Task: estimate the r²SCAN+rVV10 result for Tl2CuGeCl5 in Cmc21.
Answer: number of 6s electrons per thallium atom in filled states 1.9, normalized first moment of the occupied Tl 6s projected density of states about the VBM -4.68 eV, number of 6p electrons per thallium atom in filled states 0.8, number of 3d electrons per copper atom in filled states 9.8, normalized first moment of the occupied Cu 3d projected density of states about the VBM -0.99 eV and number of 4s electrons per germanium atom in filled states 1.9

Q: What does r²SCAN+U give for Co2Te3O8 in C2/c?
A: The number of 3d electrons per cobalt atom in filled states is 7.2, the normalized first moment of the occupied Co 3d projected density of states about the VBM is -2.40 eV, the number of 5s electrons per tellurium atom in filled states is 1.4, the normalized first moment of the occupied Te 5s projected density of states about the VBM is -8.73 eV, the number of 5p electrons per tellurium atom in filled states is 1.9 and the normalized first moment of the occupied Te 5p projected density of states about the VBM is -4.64 eV.

Q: What does r²SCAN give for YAgC2O6 in C2/c?
A: The number of 2p electrons per oxygen atom in filled states is 4.7 and the normalized first moment of the occupied O 2p projected density of states about the VBM is -3.84 eV.

Task: estimate the r²SCAN+rVV10 result for CrMn3Se8 in R-3m.
Answer: number of 3d electrons per manganese atom in filled states 5.3, band center ε_3d − EF of occupied Mn states -3.46 eV, number of 3d electrons per chromium atom in filled states 4.8, band center ε_3d − EF of occupied Cr states -2.13 eV, number of 4p electrons per selenium atom in filled states 4.5 and band center ε_4p − EF of occupied Se states -2.97 eV

Task: estimate the r²SCAN+U+rVV10 result for Mn3Sb2O4I4 in Cmce.
Answer: number of 3d electrons per manganese atom in filled states 5.2, normalized first moment of the occupied Mn 3d projected density of states about the VBM -3.40 eV, number of 5s electrons per antimony atom in filled states 1.6, normalized first moment of the occupied Sb 5s projected density of states about the VBM -7.06 eV, number of 5p electrons per antimony atom in filled states 1.6 and normalized first moment of the occupied Sb 5p projected density of states about the VBM -4.18 eV

Task: estimate the r²SCAN result for BaInSn in P3m1.
Answer: number of 5p electrons per barium atom in filled states 6.0, band center ε_5p − EF of occupied Ba states -14.06 eV, number of 5s electrons per indium atom in filled states 1.3, band center ε_5s − EF of occupied In states -5.75 eV, number of 5p electrons per indium atom in filled states 2.5 and band center ε_5p − EF of occupied In states -2.46 eV

Task: estimate the r²SCAN result for CuZr6Sb2 in P-62m.
Answer: number of 4d electrons per zirconium atom in filled states 3.2, band center ε_4d − EF of occupied Zr states -1.55 eV, number of 3d electrons per copper atom in filled states 9.5, band center ε_3d − EF of occupied Cu states -3.69 eV, number of 5s electrons per antimony atom in filled states 1.5 and band center ε_5s − EF of occupied Sb states -10.16 eV

Q: What does r²SCAN give for BaPF7 in P-1?
A: The number of 5p electrons per barium atom in filled states is 5.9, the normalized first moment of the occupied Ba 5p projected density of states about the VBM is -8.97 eV, the number of 3p electrons per phosphorus atom in filled states is 0.8, the normalized first moment of the occupied P 3p projected density of states about the VBM is -6.74 eV, the number of 2p electrons per fluorine atom in filled states is 5.6 and the normalized first moment of the occupied F 2p projected density of states about the VBM is -3.23 eV.